Computed values

| crystal | case | method | remark | result |
|---|---|---|---|---|
| bare W(110) | tricarbonyl(cycloheptatriene)molybdenum adsorbed on a full inhibitor layer of aniline (bound by aniline → C6H6N* + ½ H2; 2.7 per nm²), 1.48 nm² cell | transition-state theory on optB88-vdW//r2SCAN+rVV10 | not checked against measurements; with estimated vibrations | Arrhenius activation energy of molecular desorption (250 °C) 0.77 eV; log10 of the rate constant of molecular desorption in s⁻¹ (150 °C) 8.8; log10 of the rate constant of molecular desorption in s⁻¹ (250 °C) 10.6; log10 of the rate constant of molecular desorption in s⁻¹ (350 °C) 11.7 |
| amorphous HfO2 with 6.7 OH/nm² | tetrakis(dimethylamido)hafnium adsorbed on a full inhibitor layer of dichlorodimethylsilane (bound by SiMe2Cl2 + H* → SiC2H6Cl* + HCl; 3.3 per nm²), lateral cell area: 1.19 nm² | transition-state theory on HSE06-D3(BJ)//r2SCAN+rVV10 | not checked against measurements; one patch of a glass that a learned potential made; with estimated vibrations | Arrhenius activation energy of molecular desorption (250 °C) 0.67 eV; log10 of the rate constant of molecular desorption in s⁻¹ (150 °C) 11.1; log10 of the rate constant of molecular desorption in s⁻¹ (250 °C) 12.6 |
| clean TiN (100) facet | tricarbonyl(trimethylenemethane)ruthenium adsorbed on a full inhibitor layer of benzaldehyde (bound by benzaldehyde → benzaldehyde*; 2.2 per nm²), less one molecule per cell,, lateral cell area: 1.78 nm² | transition-state theory on optB88-vdW//r2SCAN+rVV10 | not checked against measurements; with estimated vibrations | Arrhenius activation energy of molecular desorption (250 °C) 1.06 eV; log10 of the rate constant of molecular desorption in s⁻¹ (150 °C) 6.7; log10 of the rate constant of molecular desorption in s⁻¹ (250 °C) 9.1; log10 of the rate constant of molecular desorption in s⁻¹ (350 °C) 10.7 |
| Ru (0001), bare | H2O adsorbed on a full inhibitor layer of pivalic acid (bound by tBuCOOH → C5H9O2* + ½ H2; 3.8 per nm²), lateral cell area: 1.57 nm² | transition-state theory on r2SCAN+rVV10 | this method missed its lab check on layers' densities and losses | Arrhenius activation energy of molecular desorption (250 °C) 0.99 eV; log10 of the prefactor of molecular desorption in s⁻¹ (250 °C) 16.7; log10 of the rate constant of molecular desorption in s⁻¹ (150 °C) 5.0; log10 of the rate constant of molecular desorption in s⁻¹ (250 °C) 7.2; log10 of the rate constant of molecular desorption in s⁻¹ (350 °C) 8.7; log10 of the rate constant of molecular desorption in s⁻¹ (450 °C) 9.8 |
| (101)-oriented α-cristobalite SiO2 with single ≡Si–OH groups at a surface concentration of 4.9 nm⁻² | bis(cyclopentadienyl)ruthenium adsorbed, lateral cell area: 1.63 nm² | transition-state theory on r2SCAN+rVV10 | not checked against measurements | Arrhenius activation energy of molecular desorption (250 °C) 0.71 eV; log10 of the prefactor of molecular desorption in s⁻¹ (250 °C) 16.5; log10 of the rate constant of molecular desorption in s⁻¹ (150 °C) 8.1; log10 of the rate constant of molecular desorption in s⁻¹ (250 °C) 9.7; log10 of the rate constant of molecular desorption in s⁻¹ (350 °C) 10.8; log10 of the rate constant of molecular desorption in s⁻¹ (450 °C) 11.5 |